{"compound": "ClHOTl2", "space_group": "P2_1/m, monoclinic", "method": "r²SCAN", "calculated bandgap energy [eV]": 2.40}
{"compound": "potassium tetrafluorobromate", "space_group": "I4/mcm, tetragonal", "method": "r²SCAN", "calculated bandgap energy [eV]": 3.79}
{"compound": "Cs2PtC2", "space_group": "P-3m1", "method": "HSE06", "calculated bandgap energy [eV]": 1.93}
{"compound": "AuScSe2", "space_group": "R-3m, rhombohedral", "method": "HSE06", "calculated bandgap energy [eV]": 1.54}